Simulation summary

A surface Hf atom (bonded to 6 O, and to O of the adsorbate; 1.8 Å below the adsorbate-free surface's top heavy atom; one of 2 alike) beside reacted BuPO3H2 (split into C4H10O3P (on Hf) and H (on O)) on hydroxylated (-111) surface of monoclinic HfO2 with 2.3 terminal and 2.3 bridging OH groups per nm² (at a coverage of 0.76/nm²) was studied in r2SCAN ΔSCF on r2SCAN+rVV10 geometries (remark: its lab check passed, but had no case like this; its calibration, in a metal, may not carry over; other products may be lower; less sure for a transition metal in a compound), where its core-level Hf 4f7/2 binding energy (from the vacuum level of the adsorbate-free surface, calibrated to one measured line) equals 21.45 eV.